Simulation summary

| crystal | symmetry | system | theory | result |
|---|---|---|---|---|
| Zn2Mg2S3Se | Pm | under uniaxial strain of -1.6% in the [010] direction | HSE06 hybrid DFT | computed smallest direct gap 3.330 eV |
| titanium (Ti) | P6/mmm | - | GFN1-xTB (tight binding) | lowest optical phonon frequency at Γ (imaginary shown as negative) -45.05 1/cm |